Simulation summary

Crystal; System; Functional; Remark; Result
bare (0001)-oriented ruthenium surface; "Cl atom (in Cl3Si; bonded to Si) of the adsorbed product of the step SiCl4 → SiCl3* + Cl*, coverage 0.99 per nm²"; PBEsol ΔSCF on r2SCAN+rVV10 geometries; "not checked against measurements; the product may have lower forms"; BE(Cl 2p3/2) + Φ(adsorbate-free surface) − BE(Cl 2p3/2, Cl bonded to Si in SiCl4 gas) -2.42 eV
surface-hydroxylated m-ZrO2(-111) (4.5 OH_br/nm²); Cl atom (bonded to Ta) of intact adsorbed TaCl5, coverage 0.75 per nm²; PBEsol ΔSCF on r2SCAN+rVV10 geometries; "not checked against measurements; a bond of the surface opens"; Cl 2p3/2 binding energy shift with respect to the mean Cl bonded to Ta in the free TaCl5 molecule (5 atoms) -3.02 eV
bare monoclinic-phase HfO2 (-111) substrate; Cl atom (bonded to 2 Hf of the surface) of reacted SOCl2 (split into ClOS (on Hf and O) and Cl (on Hf)), coverage 0.76 per nm²; HSE06 ΔSCF on r2SCAN+rVV10 geometries; "not checked against measurements; other products may be lower"; Cl 2p3/2 BE shift (reference: Cl attached to S in SOCl2 vapor) -2.87 eV
Mo(110) with half a monolayer of O adsorbed at three-fold hollows in a (2×1) pattern; Cl atom (bonded to 3 Mo of the surface) of reacted TaCl5 (split into Cl4Ta (on Mo and O) and Cl (on Mo)), coverage 0.89 per nm²; PBEsol ΔSCF on r2SCAN+rVV10 geometries; "not checked against measurements; other products may be lower"; ΔEB(Cl 2p3/2) + Φ(adsorbate-free surface), relative to the average over 5 Cl bonded to Ta in gaseous TaCl5 -1.80 eV